Computed values

formula  space group  theory  remark  ΔEf [eV/atom]
Zr₃NbO₈  R3̄m  rSCAN  doubtful: it includes the strain energy of another functional's geometry  -3.42